Calculated properties

formula	functional	C-H separation at the saddle point for the dissociating bond [angstrom]	ν<sub>imag</sub> of the transition state (magnitude, slab frozen) [cm⁻¹]	transition-state net Bader charge of the adsorbate [e]	change in forward activation energy on including zero-point energy [eV]
decomposition of surface-bound CH<sub>2</sub>C(O)CHCC to surface-bound CHC(O)CHCC and hydrogen adatom on Rh(100)	rev-vdW-DF2	1.57	902	-0.76	-0.16